Calculated properties

Within DFT-r2SCAN, KLiMgS2 in I-4m2 is found to have a ΔE(VB1–VB2) of 0.25 eV.
Within DFT-r2SCAN, triclinic Tm4Te4O26S4 in P-1, no. 2 is found to have a ΔE(VB1–VB2) of 0.03 eV.
Within r2SCAN+rVV10, Ba3GaSb3 in Pnma is found to have a ΔE(VB1–VB2) of 0.00 eV.
rhombohedral AuSr2O2Cl in R-3m, no. 166 was studied in DFT-r2SCAN, where its ΔE(VB1–VB2) equals 0.04 eV.
orthorhombic Bi3LiO4I2 in Amm2, no. 38 was studied in DFT-r2SCAN, where its ΔE(VB1–VB2) equals 0.17 eV.
orthorhombic K2SiP2 in Ibam, no. 72 was studied in r2SCAN+rVV10, where its ΔE(VB1–VB2) equals 0.86 eV.
Within DFT-r2SCAN, cubic TaInSr2O6 in Fm-3m, no. 225 is found to have a ΔE(VB1–VB2) of 0.00 eV.
Within DFT-r2SCAN, triclinic LAMOX in P1, no. 1 is found to have a ΔE(VB1–VB2) of 0.11 eV.
Within r2SCAN+rVV10, Cs2SiTe2S in C2/m is found to have a ΔE(VB1–VB2) of 0.02 eV.
Within DFT-r2SCAN, monoclinic AgBSe2 in Cc, no. 9 is found to have a ΔE(VB1–VB2) of 0.33 eV.
Within DFT-r2SCAN, monoclinic Zn3Rb2F8 in C2/m, no. 12 is found to have a ΔE(VB1–VB2) of 0.26 eV.
Sr4Zn3F14 in P-62m was studied in DFT-r2SCAN, where its ΔE(VB1–VB2) equals 0.00 eV.